First-principles data

wurtzite AlN [P63mc], Hf on Al's site next to Zr on Al's site, charge -1, spin 1/2, about Cs symmetry, nucleus: Al with 4 N at 1.88 to 1.90 Å, 5.41 Å from the atom with the most spin, mean of 2 alike | r²SCAN on HSE06 geometries (remark: the isotropic part lacks core polarization) | a_iso(²⁷Al): 9.28 MHz | axial part b of the aluminum-27 hyperfine interaction (A∥ = A_iso + 2b): 0.55 MHz
alpha-Al2O3 [R-3c], Ge on Al's site next to Ge on Al's site, charge +1, spin 1/2, about C3 symmetry, nucleus: Al with 6 O at 1.83 to 2.00 Å, 3.4 Å from the atom with the most spin, mean of 3 alike | HSE06 (remark: this charge is never the stable one; the isotropic part lacks core polarization) | a_iso(²⁷Al): 4.53 MHz | axial part b of the aluminum-27 hyperfine interaction (A∥ = A_iso + 2b): 0.80 MHz